DFT results

HSE06 run on Co5Mg (P-62m) finished: electronic density of states near the Fermi level (within about 0.2 eV) = 0.364 states/eV per atom, spin polarization near the Fermi level = -42.01 %, maximum local spin moment = 2.060 μ_B
LDA run on InPtRh2 (P4/mmm) finished: electronic density of states near the Fermi level (within about 0.2 eV) = 0.851 states/eV per atom, average band velocity magnitude at EF = 3.948 10⁵ m/s
PBEsol+SOC run on AuCrTe4 (P2/m) (remark: not the ground state) finished: electronic density of states near the Fermi level (within about 0.2 eV) = 0.334 states/eV per atom, maximum local spin moment = 2.954 μ_B, largest absolute orbital contribution to an atom's magnetic moment = 0.004 μ_B
LDA run on SrCu2Al3 (P6/mmm), on the lattice of SrAg2Al3 finished: electronic density of states near the Fermi level (within about 0.2 eV) = 0.331 states/eV per atom
LDA run on eta-Sn4Au (Ccce) finished: electronic density of states near the Fermi level (within about 0.2 eV) = 0.452 states/eV per atom
HSE06 run on Ti3NbSi2Ge2 (Pmmm) finished: electronic density of states near the Fermi level (within about 0.2 eV) = 0.430 states/eV per atom
vdW-DF3-opt1 run on MnTiTa (Imma) finished: electronic density of states near the Fermi level (within about 0.2 eV) = 0.755 states/eV per atom
PBEsol run on CrB-type YGe, shear strain of +3.6% between the [010] and [100] directions finished: electronic density of states near the Fermi level (within about 0.2 eV) = 0.498 states/eV per atom, average band velocity magnitude at EF = 4.589 10⁵ m/s, elastic strain energy = 4.827 meV/atom, shear stress = 1.938 GPa
optB86b-vdW run on TiHf3N3 (R3m) finished: electronic density of states near the Fermi level (within about 0.2 eV) = 0.682 states/eV per atom
OFR2 run on Ga2NP (P3m1) (remark: doubtful: the average over energy may be far from the value at the Fermi level itself, and can even change the other way) finished: electronic density of states near the Fermi level (within about 0.2 eV) = 0.081 states/eV per atom
BEEF-vdW run on InZnCuTi (F-43m) (remark: doubtful: the average over energy may be far from the value at the Fermi level itself, and can even change the other way) finished: electronic density of states near the Fermi level (within about 0.2 eV) = 0.687 states/eV per atom
LDA run on CrAl2 (P6/mmm) finished: electronic density of states near the Fermi level (within about 0.2 eV) = 0.704 states/eV per atom, average band velocity magnitude at EF = 2.494 10⁵ m/s